Computed values

- NaAgC2 [P4/mmm]: HSE06 theoretical smallest valence-to-conduction band gap at the same k-point 2.841 eV